Computed values

With r2SCANh, we obtain for rhombohedral CaZnAsI (No. 166) (+5.4% shear, axes [1-100] and [0001]) a computed smallest direct gap of 1.627 eV.
With v2-sregTM, we obtain for tetragonal Zr4GaB (No. 124) (constrained to the Ta4GaB lattice) (remark: doubtful: the average over energy may be far from the value at the Fermi level itself, and can even change the other way) a density of states within about 0.4 eV of the Fermi level of 0.839 states/eV per atom.
Calculations on Ruddlesden-Popper Sr2HfO4 (I4/mmm) with BLYP yield a formation energy of -3.46 eV/atom.
With LDA+U, we obtain for BaCa2CuSi2O8 (P-3m1) a magnetic moment of 0.07 μB/atom.
Calculations on orthorhombic MnCo3Pd (No. 44) with PBEsol+DMFT yield a largest lasting moment of a d shell in the paramagnet of 1.789 μB, a largest instantaneous moment of a d shell of 2.665 μB and a mass enhancement of the quasiparticles of 2.417.
Calculations on Ru2NiAl4 (R-3m) with optB86b-vdW yield a formation energy of -0.52 eV/atom.
Calculations on monoclinic ordered Mg0.6Zn0.4Se0.2Te0.1S0.7 (No. 6) with DFT-PBEsol yield an electron effective mass of 0.19 m_e.
Calculations on trigonal Ru2Co7Ni (No. 156) (under an applied pressure of 20 GPa) with DFT-r2SCAN yield a computed band gap of 0.00 eV.
With DFT-PBEsol, we obtain for BaRu3Ni2 (P6/mmm) an elastic constant C33 of 260.9 GPa, an elastic constant C44 of 62.17 GPa and a Poisson's ratio (Hill average) of 0.404.
With DD-RSH-CAM, we obtain for orthorhombic bismuth fluoride (No. 63) a computed smallest direct gap of 8.102 eV and a median energy of the optical transitions of 11.68 eV.
With DFT-PBEsol, we obtain for monoclinic Ti3Ni3PtSb4 (No. 8) (constrained to the Ti3Ni3PtBi4 lattice) a hole mass (harmonic mean over directions) of 0.764 m_e.
Calculations on monoclinic Zr6C3N2 (No. 12) with MACE-MPA-0 (machine-learned potential) yield a volume of 13.9 Å³/atom.
Calculations on Li (I4/mmm) with PET-MAD-S 1.6 (machine-learned potential) yield a bulk modulus of 14 GPa. In the lab, Li (phase not stated) shows a bulk modulus of 12 GPa (single crystal, 195 K, single-crystal elastic constants).
Calculations on rhombohedral KBa2O6I (No. 148) (uniaxial [11-20] strain of +0.8%) with SevenNet-l3i5 (machine-learned potential) yield a volume of 17.1 Å³/atom.
With MS-B86bl, we obtain for trigonal Pb2CdBr6 (No. 162) (uniaxial ε_[11-20] = -1.5%, ε⊥ = 0) a computed smallest direct gap of 3.177 eV.
Calculations on orthorhombic CsTlPdSe2 (No. 44) with DFT-HSE06 yield a formation energy of -0.74 eV/atom.